[Zr(C4H3O6)(OH)(H2O)3] in water (pentagonal bipyramidal, singlet, ligand bound by 1 alcohol O and 2 carboxyl O, protonated at alcohol O; ligand, in any protonation state: L-tartrate) was studied in B3LYP-D4/C-PCM with no outer waters, where its bond length from Zr to the ligand's alcohol O equals 2.046 Å, its shortest Zr–O bond distance to the ligand's carboxyl O equals 2.181 Å, its largest distance from Zr to a coordinated carboxyl O atom equals 2.189 Å, its Zr–O_OH distance equals 1.947 Å, its min. Zr–water bond length equals 2.300 Å and its d_max(Zr–OH2) equals 2.336 Å.